Simulation summary

Q: What does MACE-MPA-0 (machine-learned potential) give for ZrSiC2 in R3m?
A: The V/N is 13.4 Å^3/atom.

Task: estimate the GGA-PBEsol result for Sc2BAlN4 in P4/mmm, no. 123.
Answer: ΔH_f -0.82 eV atom⁻¹

Task: estimate the GGA-PBE result for TiWO5 in Amm2, no. 38 (under biaxial strain of -2.4% in the (001) plane) (remark: doubtful).
Answer: DOS near E_F (about ±0.2 eV) 0.086 states/eV per atom

Q: What does GGA-PBE give for ZrTaCSi in P4/mmm, no. 123?
A: The DOS near E_F (about ±0.2 eV) is 0.397 states/eV per atom and the average v_F is 5.558 10⁵ m/s.